crystal, space group, case, method, remark, result
monoclinic K2Tl3InCl6, "C2, no. 5", at the lattice parameters of K2Tl3InBr6, r2SCAN meta-GGA, -, lowest Γ-point phonon frequency excluding acoustic modes (imaginary reported as negative) -47.06 cm⁻¹; average high-frequency dielectric constant 3.154; n_∞ (orientational average) 1.776
trigonal LiIrS2, "P-3m1, no. 164", -, PET-MAD-S 1.6 (machine-learned potential), -, enthalpy of formation -0.92 eV/atom
CaYS2, R-3m, -, r2SCAN meta-GGA, -, enthalpy of formation -2.38 eV/atom
monoclinic Li2Tl2STe3, "C2, no. 5", -, r2SCAN meta-GGA, without LO-TO splitting, ω_max(Γ) 371 cm⁻¹